{"formula": "gaseous Mo(CO)3(PH3)⁺", "case": "doublet, cation of: tricarbonyl(phosphine)molybdenum", "xc": "ωB97X-D3(BJ)", "highest Hirshfeld spin population on one carbonyl ligand": 0.07, "integrated Hirshfeld spin density on the phosphine ligand": 0.04}
{"formula": "bare Cu(111)", "case": "reaction Ru(EtCp)2 → C14H17Ru* + H* (by C-H scission; Ru(EtCp)2 = bis(ethylcyclopentadienyl)ruthenium) at a full inhibitor layer of iodoethane (bound by EtI → C2H5* + I*; 2.7 per nm²), 1.48 nm² cell", "xc": "r²SCAN+rVV10", "transition-state Bader charge of the reacting C atom [e]": -0.29, "transition-state Bader charge of the reacting H atom [e]": -0.10}
{"formula": "dissociative electron attachment to gas-phase SbCl3(PH3) yielding SbCl2(PH3)⁻ + Cl", "xc": "CCSD(T)//ωB97X-D3(BJ)", "remark": "not checked against measurements", "thermochemical threshold at 0 K [eV]": 1.45}
{"formula": "low quartz (SiO2)", "case": "H(i)–Hf(Si) complex, charge 0, spin 1/2, about C1 symmetry, nucleus: O with 1 Si at 1.60 Å and 1 Hf at 1.92 Å, 2.3 Å from the atom with the most spin", "xc": "r²SCAN on HSE06 geometries", "remark": "this charge is never the stable one; in a test radical the isotropic part was over 25% off the all-electron value", "¹⁷O isotropic hyperfine coupling constant [MHz]": -45.8, "axial component of the ¹⁷O hyperfine tensor, (A∥ − A_iso)/2 [MHz]": -7.19}
{"formula": "NiH⁺ → H⁺ + Ni (gas phase)", "xc": "ωB97M-V//ωB97X-D3(BJ)", "remark": "not checked against measurements; the double hybrid and the other functionals disagree", "energy change on dissociation at 0 K [eV]": 7.83}
{"formula": "an isolated pair of neutral B and Tl atoms", "case": "lowest electronic state found, relative to the separate atoms", "xc": "scalar-relativistic MP2", "remark": "not checked against measurements", "E_int at R = 0.6 Å [eV]": 391.1, "E_int at R = 0.7 Å [eV]": 229.4}
{"formula": "H-passivated Si(111) surface with one H bonded to each top-layer Si", "case": "band of the symmetric C-H stretch of CH3 bonded to C (3 modes per cell) at the reacting site after the step Si-H* + Hf(NEtMe)4 → Si-Hf(NEtMe)3* + HNEtMe, supercell cross-section 1.2 nm²", "xc": "rev-vdW-DF2", "remark": "the product may have lower forms", "harmonic band position averaged over modes with intensities as weights [cm⁻¹]": 2933}
{"formula": "Sc-doped m-HfO2 (P21/c), 6.25 cat% Sc, with 1.56% compensating O vacancies", "case": "zero pressure, one Hf30Sc2O63 SQS", "xc": "r²SCAN+rVV10", "calculated density [g cm⁻³]": 9.774, "effective polar phonon wavenumber [cm⁻¹]": 347}
{"formula": "magnesium oxide MgO", "case": "C(O) center, charge state +4, off-site C (interstitial–vacancy-like), free-carrier scattering neglected, defect concentration 1×10²⁰ cm⁻³", "xc": "r²SCAN + T-matrix and Boltzmann transport", "remark": "this method missed its lab check on dopants that give free carriers; the defect's scattering is probably a little low", "LTC at 300 K with the defect modelled solely by changes in interatomic force constants [W/(m·K)]": 32.5}
{"formula": "gas-phase protolysis Mo(CH2CHCH2)Cp(CO)2 + CH3OH → Mo(CH3O)Cp(CO)2 + CH3CHCH2", "xc": "ωB97X-D3(BJ)", "length of the new molybdenum–oxygen bond in the first reaction product [Å]": 1.90, "Mayer's bond order for the new molybdenum-oxygen bond in the first-listed product": 0.97, "Hirshfeld atomic charge of molybdenum in product 1 [e]": 0.46, "d(H–C) of the new bond in the second product [Å]": 1.10, "Mayer bond order of the new H-C bond in the second product": 0.96}
{"formula": "amorphous SiOCN with 11% H (modelled as Si40O40N18C10H14)", "case": "reaction Si-C + H2O → Si-OH + H-C of one molecule with one Si-C bond, at one 1.98 Å bond picked for a low transition state, with the attacked Si bonded to 3 O and 1 C, and the leaving C to 2 H and 2 Si at angles of 101°, 102° and 140° to the bond", "xc": "r²SCAN on r²SCAN+rVV10 geometries", "remark": "barely checked against measurements; the glass is a bond-switching model; probably about 0.2 eV too low, to judge by coupled cluster on molecules", "E_TS (vs. free gas + empty glass) [eV]": 0.84, "barrier to reaction from the molecule's energetically most favourable state beside the bond [eV]": 0.52}
{"formula": "beta-Si3N4", "sg": "P63/m", "case": "Hf on Si's site, neutral, 1e20 defects/cm³, 300 K, relaxation-time approximation", "xc": "r²SCAN + T-matrix and Boltzmann transport", "remark": "this method missed its lab check; this method makes the pure crystal's conductivity far too high", "phonon frequency at 50% cumulative lattice thermal conductivity [THz]": 5.7, "phonon mean free path at 50% cumulative thermal conductivity [nm]": 37}
{"formula": "rutile TiO2", "sg": "No. 136", "case": "H(i) center, charge +1, Cs symmetry, local vibrational mode: the 2nd highest of 2, a bend or wag of H across its bond to O", "xc": "HSE06 at r²SCAN's lattice", "remark": "the perfect host has unstable modes in r2SCAN", "mode frequency (harmonic) [cm⁻¹]": 1065}
{"formula": "clean NiSi(010) surface (indexed in Pnma with b as the shortest axis)", "case": "surface Si atom (bonded to 4 Ni and Si, and to O of the adsorbate; 0.1 Å above the adsorbate-free surface's top heavy atom) beside reacted SOCl2 (split into OS (on Ni and Si) and 2 × Cl (on Si)), at a coverage of 0.89/nm²", "xc": "r²SCAN+rVV10", "remark": "the thin slab distorts; the surface is metastable, as it has a lower form; other products may be lower", "minimum Si–Ni bond length [Å]": 2.27, "max. Si-Ni bond distance [Å]": 2.45, "internuclear distance of the silicon-silicon bond [Å]": 2.53, "r(Si_surf–O_ads) [Å]": 1.69}
{"formula": "hydrogen-passivated (2×1) reconstruction of the silicon (001) surface, outside the reaction site", "case": "reaction SiCl4(g) → SiCl3* + Cl* (dissociative adsorption; SiCl3 goes to the Ge atom and Cl to the Si atom) at neighbouring atoms of two dimers in one row (bare Si and bare Ge), periodic surface cell, 2.36 nm²", "xc": "r²SCAN+rVV10", "remark": "this method missed its lab check on barriers", "activation energy with respect to the adsorbed reactant [eV]": 0.38, "transition-state energy relative to the separated reactants [eV]": 0.04, "reverse barrier [eV]": 2.49, "ΔE‡_overall, largest rise from any state to a subsequent one [eV]": 0.38}
{"formula": "gaseous ReBr3⁺", "case": "quartet, cation of: rhenium tribromide", "xc": "ωB97X-D3(BJ)", "Hirshfeld charge q(Re) [e]": 0.53, "per-atom Br Hirshfeld charge [e]": 0.15, "spin population (Hirshfeld) of the rhenium atom": 2.52, "Hirshfeld spin population per Br atom": 0.16}
{"formula": "InGaZnO4 in a low-density amorphous state at 5.53 g/cm³", "case": "Ga atom (neighbours O at 1.80, 1.81, 1.83 and 1.93 Å; nearest metal Ga at 2.85 Å; 1.8 Å from the defect) at an O vacancy (charge +2; the missing O was bonded to 2 Ga and 1 Zn; nearest metals Ga at 1.8 Å, Zn at 2.0 Å, Ga at 2.1 Å, Ga at 3.3 Å and Ga at 3.7 Å)", "xc": "HSE06 ΔSCF on r²SCAN geometries", "remark": "not checked against measurements; a learned potential made the glass; without the cell's charged background, about 0.2 eV higher per unit of positive charge", "Ga 2p core-level shift (CLS) from the mean Ga binding energy in the pristine film [eV]": 0.22}
{"formula": "CH3C(CH2)C(CH2)CH2(ads) on Ru(10-15)", "xc": "rev-vdW-DF2", "nearest surface Ru distance from adsorbate C [Å]": 2.15, "d_max(C-C) within the adsorbate [Å]": 1.50}
{"formula": "a-WO3 with 4.1 OH/nm² (W native oxide model)", "case": "reaction O-H* + MoO2Cl2 → O-MoO2Cl* + HCl at a full inhibitor layer of acetic acid (bound by AcOH + OH* → C2H3O2* + H2O; 3.4 per nm²), less one molecule per cell,, 1.46 nm² supercell, gas pressure 10 Pa", "xc": "transition-state theory on HSE06-D3(BJ)//r²SCAN+rVV10", "remark": "not checked against measurements; one patch of a glass that a learned potential made; with estimated vibrations", "Arrhenius activation energy referenced to the adsorbed state at 400 °C [eV]": 1.14, "log k (base 10, k in s⁻¹) for the surface reaction from the adsorbed state at 400 °C": 4.7, "log10 of the backward rate constant (s⁻¹) at 400 °C": 10.8, "log10 of the reactive sticking coefficient at 400 °C": -5.5}
{"formula": "gas-phase reaction ZnH → Zn + H", "xc": "a collision-limit estimate on CCSD(T)//PBE0-D3(BJ)", "remark": "not checked against measurements", "upper bound on log10(k∞/s⁻¹) at 200 °C": 4.8, "upper bound on log10(k∞/s⁻¹) at 300 °C": 6.5, "upper bound on log10(k∞/s⁻¹) at 400 °C": 7.7}
{"formula": "Co(acac)2 on Co(0001)", "case": "acac: acetylacetonate", "xc": "rev-vdW-DF2", "shortest bond from adsorbate Co to surface Co [Å]": 2.46, "nearest surface Co distance from adsorbate C [Å]": 2.02, "nearest surface Co distance from adsorbate O [Å]": 2.05, "d_max(C-C) within the adsorbate [Å]": 1.51, "d_max(Co-O) within the adsorbate [Å]": 1.94, "d_max(C-O) within the adsorbate [Å]": 1.39}
{"formula": "tetragonal lanthanum rhodium silicide LaRhSi3", "sg": "No. 107", "case": "DFT-r2SCAN optimised crystal structure", "xc": "r²SCAN + SOC", "Fermi velocity averaged over the Fermi surface [×10⁵ m/s]": 6.26}
{"formula": "clean TiN(100)", "case": "N atom (in C6H18N3Sn; bonded to 2 C and Sn) of reacted Sn(NMe2)4 (split into C6H18N3Sn (on Ti) and C2H6N (on Ti)), at a coverage of 0.86/nm²", "xc": "r²SCAN ΔSCF on r²SCAN+rVV10 geometries", "remark": "not checked against measurements; other products may be lower", "ΔE_initial(N 1s) relative to N bonded to 2 C and Sn in Sn(NMe₂)₄(g), after adding the work function Φ of the adsorbate-free surface [eV]": -0.72}
{"formula": "O vacancy holding one H in amorphous In-Zn oxide (In:Zn = 1:2)", "case": "q = -1, H–Zn = 1.64 and 1.73 Å, nearest O at 2.56 Å from H", "xc": "r²SCAN", "remark": "a learned potential made the glass; this method's wavenumbers just missed their lab check", "highest harmonic wavenumber of H [cm⁻¹]": 1504, "q_Bader(H) [e]": -0.42}
{"formula": "polar orthorhombic (Pca21) Hf0.5Zr0.5O2 with Sb on 18.8% of the cation sites and compensating vacancies on 4.69% of the O sites", "case": "stress-free, one quasi-random Hf13Zr13Sb6O61 cell", "xc": "PBEsol", "remark": "not checked against measurements", "mean optical dielectric constant": 5.68}
{"formula": "wurtzite Al0.67Sc0.33N with B on 12.5% of the cation sites", "case": "stress-free, one quasi-random Al26Sc16B6N48 cell, single domain", "xc": "PBEsol", "remark": "the same calculation in r2SCAN+rVV10 missed its lab check", "33 component of the piezoelectric strain tensor d [pm/V]": 34.3, "31 component of the piezoelectric strain tensor d [pm/V]": -11.7, "15 component of the piezoelectric strain tensor d [pm/V]": -2.6, "thin-film piezoelectric coefficient d33,f along c, substrate-clamped [pm/V]": 16.34}
{"formula": "gas-phase reaction BH2N(C(CH3)(NCH3))(CH3) → BHN(C(CH3)(NCH3))(CH3) + H", "xc": "PBE0-D3(BJ)", "remark": "not checked against measurements", "heat of reaction, ΔH, at 298 K [kJ/mol]": 342.9, "ΔS_reaction (T = 298 K, P = 1 bar) [J/(mol K)]": 113}
{"formula": "monoclinic ZrO2", "case": "Sb(Zr) center, charge-state-specific ground-state geometry", "xc": "HSE06", "remark": "not checked against measurements", "P_min (q = -1, E_F at VBM), lowest principal value of the elastic dipole tensor P_ij (P > 0 for expansion) [eV]": 9.5, "middle principal elastic dipole moment at charge -1, Fermi level at VBM (sign convention: positive expands the crystal) [eV]": 11.4, "largest eigenvalue of the defect force-dipole tensor at charge -1, with the Fermi level at the valence band edge (positive when the defect expands the lattice) [eV]": 15.5}
{"formula": "SnF3I → SnF3 + I (gas phase)", "xc": "r²SCAN-D4//ωB97X-D3(BJ)", "remark": "not checked against measurements", "bond dissociation energy at 0 K [eV]": 2.42}
{"formula": "orthorhombic titanium silicide TiSi2", "sg": "No. 63", "case": "bound F–vacancy pair, with the vacancy on the Si site,, lowest-energy Si site, F coordinated by 3 Ti and 3 Si, vacancy formation energy included, F referenced to F2 gas and Si to the pure element", "xc": "PBEsol on rescaled r²SCAN geometries", "remark": "not checked against measurements", "solution energy E_sol excluding zero-point energy [eV]": -0.77, "dissolution energy with r2SCAN zero-point correction [eV]": -0.74}
{"formula": "dissociative electron attachment to gas-phase SiH3Br yielding SiH2Br⁻ + H", "xc": "B2GP-PLYP-D3(BJ)//ωB97X-D3(BJ)", "remark": "not checked against measurements", "thermochemical threshold at 0 K [eV]": 1.88}
{"formula": "the gas-phase reaction SnH3(OH) → SnH2(OH) + H", "xc": "a collision-limit estimate on ωB97M(2)//PBE0-D3(BJ)", "remark": "not checked against measurements", "upper bound on log10(k∞/s⁻¹) at 200 °C": -17.8, "upper bound on log10(k∞/s⁻¹) at 300 °C": -11.7, "upper bound on log10(k∞/s⁻¹) at 400 °C": -7.5}